Calculated properties

* Ni3GeSe4 (I-42m): MACE-MPA-0 (machine-learned potential) modulus of rigidity (Hill average) 16.88 GPa, VRH Young's modulus 47.10 GPa, stiffness matrix element C11 84.25 GPa, stiffness matrix element C12 71.80 GPa, stiffness matrix element C13 68.95 GPa, stiffness matrix element C33 84.63 GPa
* Y8Si5As (I-4), neutral Y vacancy (site 2 of 2), supercell size: 28 atoms: HSE03 mean density of states in a window of roughly ±0.4 eV centred on EF 0.297 states/eV per atom
* Pt3In8Ga (Pm-3m), neutral Ga antisite on the Pt site, supercell size: 24 atoms: optB88-vdW mean density of states in a window of roughly ±0.4 eV centred on EF 0.322 states/eV per atom
* FeOs2RuAl8 (Pm): HISS net magnetization 0.23 Bohr magnetons per atom
* TiNbN2 (P2/m), neutral Nb vacancy (site 1 of 2), 24-atom cell: OFR2 mean density of states in a window of roughly ±0.4 eV centred on EF 0.377 states/eV per atom
* ordered In0.8Ga0.2As (100) surface (I-4), film thickness 9.5 Å: hybrid DFT (HSE06) electron affinity (EA) 3.62 eV
* PdAgF4 (100) surface (C2/m), film thickness 3.6 Å: SOGGA mean density of states in a window of roughly ±0.2 eV centred on EF 0.306 states/eV per atom
* W3ReSSe7 (Pm), N replacing Se (site 5 of 7), x_N = 14.3%: r2SCAN+rVV10 unit-cell edge length a 5.572 Å, lattice constant b 3.219 Å, unit cell dimension c 12.88 Å, doped-site bond distance d_avg, averaged over the 3 nearest neighbours 2.030 Å, relative change in volume per atom -5.477 %
* MgBeSn2As4 (I-4): DFT (PBEsol) cell volume per atom 24.5 Å^3/atom
* Cs5AgO2Te (P4/mmm), neutral Te-on-Ag antisite, 36-atom cell, from the pure elements: DFT (PBEsol) E_form -0.64 eV
* Hf3Co2Ni2Si5 (Pmm2), neutral Si antisite on the Co site (next to 2 Hf and 6 Si), supercell size: 24 atoms: r2SCAN+rVV10 mean density of states in a window of roughly ±0.4 eV centred on EF 0.213 states/eV per atom
* Ba2Pd4Sn3Bi (C222), Ga replacing Sn (5-fold site), sublattice concentration 1/9: DFT (r2SCAN) ΔE_sub 0.06 eV